DFT results

Q: What does RPBE//rev-vdW-DF2 give for the loss of one H atom from adsorbed C2H4 to the Mo(110) surface, leaving CH2CH* and H*, at an oxygen precoverage of 8.0 atoms per nm² (surface cell area 1.12 nm²) (remark: not checked against measurements; the layer rearranges into a higher form than its reference, and a lower one may exist)?
A: The reaction energy E_rxn, non-interacting separate adsorbates is 0.18 eV.

Q: What does RPBE on r2SCAN geometries give for an extra Ru atom in amorphous Ta50N32O18 (relaxed from the largest voids, mean over sites) (remark: not checked against measurements; a learned potential made the glass; the glass settled further at some sites)?
A: The formation energy with μ_Ru = E(bulk Ru) is 0.80 eV.

Task: estimate the optB88-vdW//rev-vdW-DF2 result for SiClI3* on the Ni-terminated δ-Ni2Si(100) surface (axes b < a < c) (remark: the same calculation in rev-vdW-DF2 missed its lab check on binding energies; some starts fell apart, so it may be short-lived).
Answer: adsorption Gibbs free energy ΔG_ads(T, p) at T = 200 °C and p = 10 Pa, harmonic approximation -0.56 eV, adsorption Gibbs free energy ΔG_ads(T, p) at T = 300 °C and p = 10 Pa, harmonic approximation -0.29 eV and adsorption Gibbs free energy ΔG_ads(T, p) at T = 400 °C and p = 10 Pa, harmonic approximation -0.02 eV

Q: What does PBE0-D3(BJ)//ωB97X-D3(BJ) give for gaseous PbO2 (name: lead dioxide) (remark: not checked against measurements)?
A: The vertical IE is 10.48 eV, the adiabatic ionization energy (rearranged cation) is 7.10 eV, the vertical EA is 1.03 eV, the adiabatic electron affinity is 2.29 eV and the E(neutral) − E(anion) at the anion's equilibrium geometry is 2.80 eV.